{"formula": "alpha-Al2O3", "sg": "R-3c", "case": "La on Al's site next to interstitial O, charge 0, C1 symmetry", "xc": "HSE06 at r2SCAN's lattice", "oxygen–oxygen bond distance in the defect centre [Å]": 1.405}
{"formula": "gaseous MnCp(CO)2(PH3)", "case": "name: dicarbonyl(cyclopentadienyl)(phosphine)manganese", "xc": "r2SCAN-D4//ωB97X-D3(BJ)", "remark": "not checked against measurements; the double hybrid and the other functionals disagree; another form is lower in this method", "EA_ad (anion is a loosely bound fragment complex) [eV]": 0.11}
{"formula": "wurtzite GaN", "sg": "P63mc", "case": "As on N's site next to B on Ga's site, charge +2, atom: N with 1 B at 1.55 Å, 1 As at 2.10 Å and 2 Ga at 2.11 to 2.12 Å, 1.6 Å from the defect", "xc": "r2SCAN ΔSCF", "remark": "such values missed their lab check", "N 1s binding energy shift with respect to the pristine bulk [eV]": 1.73, "initial-state component of the nitrogen 1s XPS chemical shift, referenced to the defect-free host [eV]": 2.15, "screening contribution to the N 1s binding-energy shift with respect to the pristine crystal [eV]": -0.42}
{"formula": "Ir(C2H4)2(acac)* on Ir(111) with 23.0 pre-adsorbed B* per nm²", "case": "1.61 nm² cell, acac: acetylacetonate", "xc": "optB88-vdW//rev-vdW-DF2", "remark": "the same calculation in rev-vdW-DF2 missed its lab check on clean surfaces; the layer has a lower arrangement that the search missed; the search may have missed a lower arrangement of the layer", "adsorbate binding energy (negative = attractive) [eV]": -2.75}
{"formula": "the first intermediate in the aqueous cleavage of the Si-O bond of SiF3-OZr(OH)3 (a cluster model of a silicate of Zr) by acid hydrolysis with H3O⁺", "case": "3 further explicit waters, etchant at 1 mol/L, associative path; at this point: adduct", "xc": "ωB97M-V/SMD//B3LYP-D4", "Wiberg bond index (WBI) for the Si-O bond to the departing group": 0.71, "IAO atomic charge at the Si centre [e]": 1.99, "leaving O atom charge (IAO) [e]": -0.88}
{"formula": "reaction CNH* → NH* + C* on Al/Cu-terminated η2-CuAl(001) (axes b < c < a)", "xc": "harmonic transition-state theory on RPBE//rev-vdW-DF2", "remark": "the surface itself rearranges", "log10 of the forward rate coefficient in s⁻¹ at 200 °C": 1.1, "log10 of the forward rate coefficient in s⁻¹ at 300 °C": 3.3, "log10 of the forward rate coefficient in s⁻¹ at 400 °C": 4.7, "log10(k_rev/s⁻¹) at 300 °C, per site at unit coverages": -0.3}
{"formula": "non-crystalline InGaZnO4", "case": "reaction Zn-O + H2 → Zn-H + H-O of one molecule with one Zn-O bond, at one 2.05 Å bond chosen for a low-lying TS, where the attacked Zn has 4 O neighbors and the leaving O has 2 Ga and 2 Zn, at 99°, 113° and 126° to the bond", "xc": "r2SCAN+rVV10", "remark": "a learned potential made the glass", "ZPE(pre-reaction complex) − ZPE(free molecule) − ZPE(empty glass) [eV]": 0.11}
{"formula": "gas-phase dissociative ionization e⁻ + Ti(NMe2)3(OSiH3) → Ti(NMe2)2(OSiH3) + NMe2⁺ (rearranged) + 2 e⁻", "xc": "B2GP-PLYP-D3(BJ)//ωB97X-D3(BJ)", "remark": "not checked against measurements", "thermochemical threshold at 0 K [eV]": 9.30}